W [Im-3m], dilute Nb solute by DFT (r2SCAN) -> heat of solution of Nb on W's site -0.34 eV, heat of solution of Nb on W's site at saturation -0.04 eV, change of volume by one atom of Nb on W's site 1.7 Å³, binding energy of Nb on W's site with a vacancy 0.00 eV
BaSrSiS4 [P21/m] by an estimate of Ce³⁺'s light (r2SCAN+U ΔSCF and a learned potential's force constants, scaled to measurement) -> estimated energy of Ce³⁺'s 5d-4f emission 2.65 eV
PtTe [R-3m], scheme: MBD-FI, parts: layers by HSE06+TS (on r2SCAN+D4's structures) -> exfoliation energy in HSE06+TS 52.1 meV/Å²
LaMgNi8B2 [P6/mmm] by DFT (r2SCAN) -> shear modulus 73 GPa, Young's modulus 191 GPa
8H-SiC [P63mc] by r2SCAN+rVV10 -> formation energy -0.32 eV/atom [measured: SiC (phase not stated): formation enthalpy = -15 kcal/mol (298 K)]
SrAg4Ga8 [I4/mmm] by DFT (r2SCAN) -> density 7.38 g/cm³, energy above competing phases 96 meV/atom, cohesive energy 2.86 eV/atom, states at Fermi level 0.30 per eV per atom
Mg2Al2Se3S2 [P-3m1] by G0W0@r2SCAN (with r2SCAN's spin-orbit coupling added) -> computed least direct gap by G0W0 with spin-orbit coupling 2.95 eV, computed excess of the least direct gap over the band gap by G0W0 with spin-orbit coupling 0.00 eV
rutile SnO2 [P42/mnm], Cr-for-Sn substitution by the study of a defect (r2SCAN, along one configuration coordinate) -> width of the defect's emission band at half its height, at 300 K 0.58 eV, defect's Huang-Rhys factor 8.7
Sc4SnS2 [I41/amd] by r2SCAN+rVV10 -> shear modulus 44 GPa, Young's modulus 112 GPa
Ti6AuSb [Pm-3], (111) surface by DFT (r2SCAN) -> work function 3.60 eV
Zr2MoSi2 [P4/mbm] by DFT (r2SCAN) -> volume 17.1 Å³/atom
Hg4CdGa2Te8 [I-4m2] by r2SCAN+rVV10 -> bulk modulus 37 GPa
Li5AlSi2O8 [Pc] by r2SCAN+rVV10 -> shear modulus 52 GPa, Young's modulus 131 GPa
Sr2SeBr2 [P-3m1], F-for-Se substitution by the study of a defect in HSE06 (with r2SCAN+rVV10's lattice and size correction) -> defect's donor level by HSE06, below the conduction-band bottom 0.94 eV, defect's acceptor level by HSE06, above the valence-band top 4.22 eV, defect's deepest level by HSE06, from the nearer band edge 0.94 eV
YInO3 [Pnma] by hybrid DFT (HSE06) -> formation energy -2.62 eV/atom
CaCeGe2 [Cmcm] by r2SCAN+rVV10 -> density 5.45 g/cm³, energy above competing phases 23 meV/atom, cohesive energy 4.47 eV/atom, states at Fermi level 0.49 per eV per atom
Ag2AlBS4 [I-4] by hybrid DFT (HSE06) -> volume 18.7 Å³/atom
Mg4ZnS5 [I-4m2] by r2SCAN+U, scaled to measurement -> energy of Mn²⁺'s emission from r2SCAN+U 2.34 eV
Er3Mn2Co7 [R-3m] by DFT (r2SCAN) -> density 9.60 g/cm³, energy above competing phases 10 meV/atom, states at Fermi level 0.61 per eV per atom
Ca3MgV12O32 [C2/m] by hybrid DFT (HSE06) (remark: the magnetic order is undecided) -> magnetic moment 0.08 μB/atom
(311)-oriented LaOS surface [Cmce] by DFT (r2SCAN) -> surface energy 0.69 J/m2
Sc6MgRu5 [Immm] by DFT (r2SCAN) -> mean energy of a set of vacancies 1.12 eV
Y4ZrN5 [I4/m] by r2SCAN+rVV10 -> density 6.17 g/cm³, energy above competing phases 9 meV/atom, cohesive energy 6.78 eV/atom, states at Fermi level 0.14 per eV per atom
Ba6Au3Sb [Amm2] by DFT (r2SCAN) -> shear modulus 9 GPa, Young's modulus 24 GPa